Simulation summary

[DFT-PBEsol] high-Σ asymmetric grain boundary in fcc Rh (Σ75, 52.2°, planes (3 -4 0)/(2 -11 10)) with interstitial O, site ranked 116 of 164 by stability with a machine-learned interatomic potential (1 = most stable), 0.92 solute atoms/nm² (remark: not checked against measurements): energy of segregation from the most favorable bulk Rh site (negative for exothermic segregation) = -0.44 eV